First-principles data

Calculations on CaO6RhSr2 (#14) with r²SCAN yield a rigidity modulus of 55.6 GPa, a tensile modulus of 145 GPa, a Poisson coefficient of 0.30, a D_calc of 5.04 g cm⁻³, a bulk modulus of 122 GPa and a universal anisotropy index A^U of 0.40.

With r²SCAN, we obtain for CFe2P2Y2 (#12) a rigidity modulus of 68.6 GPa, a tensile modulus of 167 GPa, a Poisson coefficient of 0.21, a D_calc of 5.62 g cm⁻³, a bulk modulus of 89.3 GPa and a universal anisotropy index A^U of 1.1.

With r2SCAN+rVV10, we obtain for GaK3S3 (#14) a rigidity modulus of 8.5 GPa, a tensile modulus of 22.7 GPa, a Poisson coefficient of 0.34, a D_calc of 2.48 g cm⁻³, a bulk modulus of 22.5 GPa and a universal anisotropy index A^U of 2.6.

With r²SCAN, we obtain for LaSn6Y (#123) a rigidity modulus of 21.9 GPa, a tensile modulus of 58.7 GPa, a Poisson coefficient of 0.34, a D_calc of 7.29 g cm⁻³, a bulk modulus of 60.7 GPa and a universal anisotropy index A^U of 1.2.